Computed values

P8Te3 (R-3m) by r2SCAN+D4 → magnetic moment per atom 0.00 μ_B/atom
Ba2Sb2Zn (Ibam) by r²SCAN → magnetic moment per atom 0.00 μ_B/atom
CoCrSi (Pnma) by r²SCAN → magnetic moment per atom 0.00 μ_B/atom
Ge3SbTe5Tl (R3m) by r2SCAN+rVV10 → magnetic moment per atom 0.00 μ_B/atom
B2O6SnZn (R-3) by r2SCANh → magnetic moment per atom 0.00 μ_B/atom
Fe8Si (C2/m) by r²SCAN → magnetic moment per atom 2.25 μ_B/atom
BaSb3 (C2/m) by optB86b-vdW → magnetic moment per atom 0.00 μ_B/atom
Sr3Ca3Ru4O14 (P1) by r²SCAN (remark: the magnetic order is undecided) → magnetic moment per atom 0.33 μ_B/atom
Ga2Se3TeZn (P2/m) by r2SCAN+rVV10 → magnetic moment per atom 0.00 μ_B/atom
B2Fe7Sc3 (R-3m) by r²SCAN → magnetic moment per atom 1.05 μ_B/atom
SbSn4Te3 (R-3m) by optB86b-vdW → magnetic moment per atom 0.00 μ_B/atom
BaTiN2 (P4/nmm) by r²SCAN → magnetic moment per atom 0.00 μ_B/atom
Hf2NSn MAX phase (P6_3/mmc) by r²SCAN → magnetic moment per atom 0.00 μ_B/atom
Sc3Se2Si (C2/c) by r2SCAN+rVV10 → magnetic moment per atom 0.00 μ_B/atom
CdIn4Sb4Se (R3m) by r²SCAN → magnetic moment per atom 0.00 μ_B/atom
Fe3MnO5 (Cmcm) by r2SCAN+U (remark: the magnetic order is undecided) → magnetic moment per atom 0.00 μ_B/atom